DFT results

| crystal | symmetry | system | functional | average outward relaxation of the first-neighbor shell around the defect [Å] | max. displacement of host atoms [Å] |
|---|---|---|---|---|---|
| MoSnS₂Se₂ | No. 156 | neutral S antisite on the Mo site (site 1 of 2), calculated in a cell of 36 atoms | r2SCAN+rVV10 | 0.196 | 0.342 |
| tantalum tungsten nitride TaWN₂ | No. 44 | neutral N monovacancy (next to 2 Ta and 4 W), calculated in a cell of 32 atoms | GGA-PBE | -0.023 | 0.050 |
| SnGeSSe | No. 160 | neutral Se antisite on the Sn site, calculated in a cell of 28 atoms | GGA-PBEsol | 0.185 | 0.593 |
| hafnium titanium tungsten silicide HfTi₂WSi₈ | No. 6 | neutral Hf antisite on the Ti site (site 2 of 2), calculated in a cell of 24 atoms | DFT-LDA | 0.064 | 0.170 |
| Hg₂BaSi₂Se₇ | No. 7 | neutral Se antisite on the Si site (site 2 of 2), calculated in a cell of 24 atoms | GGA-PBEsol | 0.264 | 0.957 |
| VNbO4 | Pmma | neutral O vacancy (next to 1 Nb and 2 V), 24-atom cell | GGA-PBE | 0.013 | 0.152 |
| tantalum vanadium carbide TaVC | No. 156 | neutral vanadium antisite on the Ta site, calculated in a cell of 27 atoms | r²SCAN | -0.028 | 0.029 |
| hafnium zirconium oxide HfZrO₄ | No. 88 | neutral Zr monovacancy, calculated in a cell of 24 atoms | GGA-PBE | 0.130 | 0.190 |
| cadmium telluride CdTe | No. 156 | neutral Te monovacancy, calculated in a cell of 36 atoms | GGA-PBE | -0.321 | 0.821 |
| MoW₃S₄Se₄ | No. 6 | neutral Se monovacancy (site 1 of 4), calculated in a cell of 24 atoms | PBE+D3(BJ) | -0.049 | 0.083 |
| Na-Bi compound Na₃Bi | No. 225 | neutral Bi monovacancy, calculated in a cell of 32 atoms | r²SCAN | -0.050 | 0.216 |
| beta-AlLi | - | neutral Al monovacancy, calculated in a cell of 32 atoms | GGA-PBEsol | -0.206 | 0.404 |